Calculated properties

At the harmonic transition-state theory on RPBE//rev-vdW-DF2 level, the reaction Ru(cymene)(tmm)* → Ru(tmm)* + cymene* on Ru(0001) precovered with 1.9 tmm per nm² (1.59 nm² cell, cymene: p-cymene, tmm: trimethylenemethane) (remark: DFT didn't follow the whole path; may be too fast, as any rise to the separated fragments isn't counted) shows a log10 γ (reaction probability per gas-phase collision with the surface, no blocking by the layer, 300 °C) of -27.3.